First-principles data

crystal	symmetry	case	theory	conduction band minimum below the vacuum level [eV]
Mg1 Pb3 S4	R-3m	(10-10) face, film 3.5 angstroms in thickness	PBEsol	4.17
MgHgS2	Cm	(010) surface, 3.8 Å film	PBEsol	3.82
Ga1 Hg1 Sb1 Te1	R3m	(11-20) face, film 8.9 angstroms in thickness	N12-SX	3.64
CaHI	-	Sr substituting for Ca in a sheet, 12.5% Sr	PBEsol	2.71
ordered SnS1.5Te0.5	C2/m	two-dimensional structure, layer number N = 1	HSE03	5.17
As2 Cs2 In2 O1	C2/m	(110) face, film 12.1 angstroms in thickness	HSE12	1.96
Ba2CaFeO6	Fm-3m	(110) surface, 5.8 Å film	PBEsol	4.39
Ac1 Se2 Tl1	R-3m	(10-10) face, film 13.0 angstroms in thickness	HSE06	2.92